r2SCAN predicts that interstitial O in Mo3Si (Pm-3n) (another low site, O next to 1 Si and 3 Mo, 1.25 Å from the nearest ideal Si site) (remark: not checked against measurements) has a relative energy (above r2SCAN's most stable site, which has O next to 1 Si and 3 Mo; without zero-point energy) of 0.13 eV. RPBE on rescaled r2SCAN geometries predicts that a H_i center in CW2 (P-31m) (another low-energy site, H with 6 W and 2 C neighbors, 2.10 Å from the nearest ideal W lattice position) (remark: not checked against measurements) has a relative energy (above r2SCAN's most stable site, which has H next to 6 W and 2 C; without zero-point energy) of 0.06 eV. r2SCAN gives a B_i center in Al3Ti (I4/mmm) (other low-energy B site, coordination shell 4 Al + 2 Ti, distance to nearest ideal Ti position 1.91 Å) (remark: not checked against measurements) a relative energy (above r2SCAN's most stable site, which has B next to 5 Al and 1 Ti; without zero-point energy) of 0.03 eV. r2SCAN gives interstitial Cl in TiN (Fm-3m) (another low site, Cl takes a site of N and pushes that atom out, Cl next to 6 Ti and 10 N, host N displaced off the lattice sites, 0.13 Å from the nearest ideal N site) (remark: not checked against measurements; the small cell strains the interstitial, raising its energy) a relative energy (above r2SCAN's most stable site, which has Cl next to 6 Ti and 6 N, host N displaced off the lattice sites; without zero-point energy) of 0.10 eV. r2SCAN gives a P_i center in Si2Ti (Fddd) (another low site, P takes a site of Si and pushes that atom out, P next to 5 Si and 5 Ti, host Si displaced off the lattice sites, 0.21 Å from the nearest ideal Si site) (remark: not checked against measurements; a lower, broken-up form of the interstitial isn't counted) a relative energy (above r2SCAN's most stable site, which has P next to 4 Si and 4 Ti, host Si displaced off the lattice sites; without zero-point energy) of 0.04 eV. RPBE on rescaled r2SCAN geometries predicts that a Cl_i center in Al2Pt (Fm-3m) (other low-energy Cl position, neighbors Al ×2 and Pt ×2, 1.57 Å to the nearest regular Al lattice site, off-site host Al) (remark: not checked against measurements; a lower, broken-up form of the interstitial isn't counted) has a relative energy (above r2SCAN's most stable site, which has Cl next to 3 Pt and 4 Al, host Al displaced off the lattice sites; without zero-point energy) of 0.10 eV. r2SCAN+rVV10 on rescaled r2SCAN geometries predicts that a H_i center in Al2Au (Fm-3m) (other low-energy H site, coordination shell 1 Au + 2 Al, distance to nearest ideal Al position 1.56 Å) (remark: not checked against measurements) has a relative energy (above r2SCAN's most stable site, which has H next to 1 Au and 2 Al; without zero-point energy) of 0.01 eV. r2SCAN+rVV10 on rescaled r2SCAN geometries predicts that a H_i center in AlNTi2 (P63/mmc) (another low-energy site, H with 3 Al and 2 Ti neighbors, 1.72 Å from the nearest ideal Al lattice position) (remark: not checked against measurements) has a relative energy (above r2SCAN's most stable site, which has H next to 1 Al and 3 Ti; without zero-point energy) of 0.14 eV. r2SCAN predicts that interstitial H in RhSi (Pnma) (another low site, H next to 2 Rh and 2 Si, 1.55 Å from the nearest ideal Rh site) (remark: not checked against measurements) has a relative energy (above r2SCAN's most stable site, which has H next to 3 Rh and 3 Si; without zero-point energy) of 0.10 eV. RPBE on rescaled r2SCAN geometries gives a F_i center in Si2Ta (P6222) (another low-energy site, F with 2 Si and 1 Ta neighbors, 1.16 Å from the nearest ideal Si lattice position) (remark: not checked against measurements) a relative energy (above r2SCAN's most stable site, which has F next to 1 Si and 2 Ta; without zero-point energy) of 0.13 eV. r2SCAN predicts that a H_i center in Si2V (P6222) (other low-energy H site, coordination shell 2 V + 2 Si, distance to nearest ideal Si position 1.62 Å) (remark: not checked against measurements) has a relative energy (above r2SCAN's most stable site, which has H next to 2 V and 2 Si; without zero-point energy) of 0.22 eV. PBEsol on rescaled r2SCAN geometries gives interstitial S in NiAl (Pm-3m) (another low site, S next to 4 Ni and 2 Al, 1.51 Å from the nearest ideal Al site) (remark: not checked against measurements) a relative energy (above r2SCAN's most stable site, which has S next to 4 Ni and 2 Al; without zero-point energy) of 0.02 eV. r2SCAN gives an O_i center in Pd2Si (P-62m) (alternative low-energy site, O coordinated by 2 Si, 1.75 Å from the nearest ideal Si position) (remark: not checked against measurements) a relative energy (above r2SCAN's most stable site, which has O next to 2 Si, host Si displaced off the lattice sites; without zero-point energy) of 0.12 eV. r2SCAN+rVV10 on rescaled r2SCAN geometries predicts that a Cl_i center in Ru (P63/mmc) (alternative low-energy site, Cl coordinated by 4 Ru, 1.50 Å from the nearest ideal Ru position) (remark: not checked against measurements; the small cell strains the interstitial, raising its energy) has a relative energy (above r2SCAN's most stable site, which has Cl next to 6 Ru; without zero-point energy) of 0.11 eV. r2SCAN predicts that interstitial Br in Mo (Im-3m) (another low site, Br next to 8 Mo, 1.76 Å from the nearest ideal Mo site) (remark: not checked against measurements; the small cell strains the interstitial, raising its energy) has a relative energy (above r2SCAN's most stable site, which has Br next to 5 Mo, host Mo displaced off the lattice sites; without zero-point energy) of 0.03 eV. r2SCAN gives a C_i center in NTa (P-6m2) (other low-energy geometry: C_N with the ejected host N off-lattice, C–Ta coordination number 6, C offset 0.03 Å from the nearest ideal N site) (remark: not checked against measurements) a relative energy (above r2SCAN's most stable site, which has C next to 1 N, host N displaced off the lattice sites; without zero-point energy) of 0.05 eV. r2SCAN+rVV10 on rescaled r2SCAN geometries predicts that interstitial Cl in Ta2N (P-31m) (another low site, Cl next to 6 Ta and 8 N, 2.16 Å from the nearest ideal Ta site) (remark: not checked against measurements; the lowest interstitial has a host atom off its site, which may take a high barrier to reach) has a relative energy (above r2SCAN's most stable site, which has Cl next to 6 Ta and 1 N, host N displaced off the lattice sites; without zero-point energy) of 0.01 eV. PBEsol on rescaled r2SCAN geometries predicts that a H_i center in Ir (Fm-3m) (alternative low-energy site, H coordinated by 4 Ir, 1.67 Å from the nearest ideal Ir position) (remark: not checked against measurements) has a relative energy (above r2SCAN's most stable site, which has H next to 6 Ir; without zero-point energy) of 0.32 eV. RPBE on rescaled r2SCAN geometries predicts that a P_i center in Cu (Fm-3m) (alternative low-energy site, P coordinated by 7 Cu, 1.56 Å from the nearest ideal Cu position) (remark: not checked against measurements) has a relative energy (above r2SCAN's most stable site, which has P next to 6 Cu, host Cu displaced off the lattice sites; without zero-point energy) of 0.02 eV. RPBE on rescaled r2SCAN geometries predicts that a C_i center in SiTi (Pnma) (another low-energy site, C with 4 Ti and 2 Si neighbors, 1.78 Å from the nearest ideal Ti lattice position) (remark: not checked against measurements) has a relative energy (above r2SCAN's most stable site, which has C next to 2 Si and 4 Ti; without zero-point energy) of -0.04 eV. PBEsol on rescaled r2SCAN geometries gives a H_i center in W (Pm-3n) (alternative low-energy site, H coordinated by 4 W, 1.79 Å from the nearest ideal W position) (remark: not checked against measurements) a relative energy (above r2SCAN's most stable site, which has H next to 4 W; without zero-point energy) of 0.24 eV. PBEsol on rescaled r2SCAN geometries predicts that a H_i center in Au (Fm-3m) (alternative low-energy site, H coordinated by 3 Au, 1.73 Å from the nearest ideal Au position) (remark: not checked against measurements) has a relative energy (above r2SCAN's most stable site, which has H next to 4 Au; without zero-point energy) of 0.10 eV. r2SCAN predicts that an O_i center in Al3Ru2 (I4/mmm) (another low-energy site, O with 2 Al and 4 Ru neighbors, 1.54 Å from the nearest ideal Al lattice position) (remark: not checked against measurements) has a relative energy (above r2SCAN's most stable site, which has O next to 3 Al and 1 Ru; without zero-point energy) of 0.11 eV. r2SCAN gives a F_i center in Al3Sc (Pm-3m) (alternative low-energy site, F coordinated by 2 Al, 1.48 Å from the nearest ideal Al position) (remark: not checked against measurements) a relative energy (above r2SCAN's most stable site, which has F next to 3 Al and 1 Sc; without zero-point energy) of 0.10 eV.